C (#227), H_i-As_C complex, total spin moment of 0 μB in the +2 charge state and 1 μB in the +1 charge state | DD-r2SCAN (remark: the pair isn't bound at some charges; such values missed their lab check) | 0 K emission peak width (FWHM) for capture of a CBM electron by the +2 charge state 1.09 eV
4H-CSi, Ru_i, total spin moment of 1 μB in the +1 charge state and 0 μB in the 0 charge state, with a metastable structure in the +1 charge state | r²SCAN (remark: one charge is never the lowest (negative U); such values missed their lab check) | 0 K emission peak width (FWHM) for capture of a CBM electron by the +1 charge state 0.39 eV | PL FWHM (0 K, hole capture, initial charge 0) 0.35 eV
AlN, V_N-Si_Al complex, total spin moment of 1 μB in the +3 charge state and 0 μB in the +2 charge state, with a metastable structure in the +3 charge state | HSE (remark: one charge is never the lowest (negative U); the pair isn't bound at some charges; such values missed their lab check) | 0 K emission peak width (FWHM) for capture of a CBM electron by the +3 charge state 0.54 eV
HfZrO4 (Pc), Ga on Hf's site next to a vacancy of O, on the O site with 2 Hf + 1 Zr neighbours at a mean 2.11 Å, net spin 1 μB at charge -2 and 0 μB at charge -3 | r²SCAN (remark: it has rearranged away from the named sites; the host also self-traps holes; such values missed their lab check) | PL FWHM (0 K, hole capture, initial charge -3) 0.44 eV